Computed values

crystal & space group & functional & remark & relative energy vs. the P2/m ordering with 44% heteroatomic pairs [meV atom⁻¹] \\
\hline
ZrVMo2N4 & P-1 & PET-OMAD-S (machine-learned potential) & doubtful: the cells may differ in a second way, such as a distortion that only some of them made, so their differences needn't come from the stated change & -15.66 \\